Q: What does PBEsol + Boltzmann transport with a constant mean free path give for GeIrLa (I4$_{1}$md) (r2SCAN-relaxed structure) (remark: not checked against measurements)?
A: The transverse orbital magnetoresistance Δρ/ρ at Bλ = 100 T nm (averaged over three axes) is 1.4 %, the transverse orbital magnetoresistance Δρ/ρ at Bλ = 1000 T nm (averaged over three axes) is 37 %, the longitudinal orbital magnetoresistance Δρ/ρ at Bℓ = 100 T nm, averaged over three axes is 0.52 % and the longitudinal orbital magnetoresistance Δρ/ρ at Bℓ = 1000 T nm, averaged over three axes is 7.8 %.

Task: estimate the PBEsol + Boltzmann transport with a constant mean free path result for Zr2CuGe4 (Cmcm) (r2SCAN structure, axes c < a < b) (remark: not checked against measurements).
Answer: transverse orbital magnetoresistance Δρ/ρ at Bλ = 100 T nm (averaged over three axes) 3.5 %, transverse orbital magnetoresistance Δρ/ρ at Bλ = 1000 T nm (averaged over three axes) 79 %, longitudinal orbital magnetoresistance Δρ/ρ at Bℓ = 100 T nm, averaged over three axes 1.7 % and longitudinal orbital magnetoresistance Δρ/ρ at Bℓ = 1000 T nm, averaged over three axes 21 %